Calculated properties

BaSr2Tl3S3Cl3 (Cm, monoclinic), +1% (001) biaxial strain
functional: DFT-PBEsol
ΔE vs. the undeformed cell: 0.913 meV/atom
mean in-plane stress (negative in compression): 0.470 GPa

3R-WS2 (R3m), +1.5% biaxial strain in the (0001) plane
functional: DFT (LDA)
ΔE vs. the undeformed cell: 7.106 meV/atom
mean in-plane stress (negative in compression): 4.489 GPa

HfTa2WO10 (P4mm), +5.4% shear strain between [110] and [001]
functional: DFT-r2SCAN
ΔE vs. the undeformed cell: 2.744 meV/atom
tangential stress: 1.289 GPa

BaCaBi2O4I2 (Amm2, orthorhombic), +3% (001) biaxial strain
functional: DFT-r2SCAN
ΔE vs. the undeformed cell: 13.93 meV/atom
mean in-plane stress (negative in compression): 3.050 GPa